Q: What does r2SCAN ΔSCF on r2SCAN+rVV10 geometries give for a surface Ir atom (bonded to 9 Ir, and to N of the adsorbate; 0.3 Å above the adsorbate-free surface's top heavy atom; one of 3 alike) beside intact adsorbed ZrCp(NMe2)3 on Ir(111) (clean surface) (coverage 0.98 per nm²) (remark: its lab check passed, but had no case like this; at best metastable, as a reacted form is lower)?
A: The Ir 4f7/2 core-level binding energy relative to EF (calibrated against one experimental peak) is 60.62 eV, the Ir 4f7/2 core-level shift with respect to the substrate line is -0.19 eV, the initial-state contribution to the Ir 4f7/2 core-level shift relative to the substrate peak is -0.30 eV and the Ir 4f7/2 core-level shift from the substrate line (final-state part only) is 0.11 eV.